First-principles data

With PBEsol, we obtain for NaInCu2O4 [Amm2] a volume of 12 A^3/atom. With PET-OMat-S (machine-learned potential), we obtain for beta-tungsten silicide a formation energy from the elements of -0.3 eV per atom. As measured, WSi2 (tetragonal, I4/mmm) has a formation enthalpy of -22.4 kcal/mol. With PET-OMAD-S+D3(BJ) (machine-learned potential), we obtain for Sn₂Cs₂Cl₃Br₃ [P4mm, no. 99] (ε_biax = +0.8% in the (110) plane) a volume of 35 A^3/atom. With revPBE, we obtain for wolfram (W) an elastic constant C44 of 141.6 GPa. Experiment gives it a C44 of 151.5 GPa (single crystal). Calculations on Mn3Co6Ga2Ge [P-3m1] with LDA (remark: doubtful: the average over energy may be far from the value at the Fermi level itself, and can even change the other way) yield a spin polarization near the Fermi level of 56.45 %. Calculations on AlGaO₃ [Cm, no. 8] (ε_biax = -3% in the (010) plane) with PBE yield an electron effective mass m* of 0.32 mₑ. Calculations on In₄PSb₃ [Cm, no. 8] (ε_biax = +2.4% in the (010) plane) with PBEsol yield a cell length a of 15.26 Å, a unit-cell parameter b of 4.426 Å, a lattice constant c of 7.978 Å, a density of 5.355 g/cm3, a mean NN distance of 2.716 Å and a min. In–1NN distance of 2.596 Å. With PBE, we obtain for Mg₂GeSiO₆ [Cc, no. 9] (+2.4% [010] uniaxial strain) a calculated VBM–CBM gap of 3.4 eV. Calculations on MoNbN₂ [P3̄m1, no. 164] (ε_biax = -1.5% in the (0001) plane) with PBEsol yield a cell length a of 2.885 Å, a lattice constant c of 11.02 Å, a density of 9.067 g/cm3, a mean NN distance of 2.147 Å, a min. Mo–1NN distance of 2.126 Å and a maximum distance from Mo to its first-shell neighbors of 2.158 Å. With r2SCAN+D3(BJ), we obtain for ReMo₂TaS₈ [Pmm2, no. 25] ((010)-plane biaxial strain: -1.5%, cell clamped out of plane) a calculated VBM–CBM gap of 0.8 eV. With GFN1-xTB (tight binding), we obtain for titania(B) [C2/m, no. 12] (ε_biax = -0.75% in the (100) plane) a strain energy per atom of 0.912 meV/atom and a ⟨σ∥⟩ (tension positive) of -1.877 GPa. Calculations on Ag₂As₂S₃Te₃ [Cm, no. 8] with PBEsol yield a formation energy from the elements of 0.0 eV per atom. With MACE-MPA-0 (machine-learned potential), we obtain for TiSn3S8 [R-3m] (remark: without LO-TO splitting) a highest phonon wavenumber at q = 0 (without LO–TO splitting) of 320 cm^-1. With HSE06@PBE, we obtain for Ag₂BaS₂ [P3̄m1, no. 164] (ε_biax = -1.5% in the (101̄0) plane) a calculated Eg^dir of 1.994 eV. With SevenNet-0 (machine-learned potential), we obtain for Sn₃GeSi₂N₈ [Pm, no. 6] (remark: without LO-TO splitting) a highest phonon wavenumber at q = 0 (without LO–TO splitting) of 900 cm^-1. With GFN1-xTB (tight binding), we obtain for MoW₂TaS₈ [Pmm2, no. 25] a volume of 17 A^3/atom.